Calculations on the (010) SnGeSb2Te5 surface (Cm, no. 8) (film thickness 6.2 Å) with HSEsol yield an E_vac − E_VBM of 4.86 eV.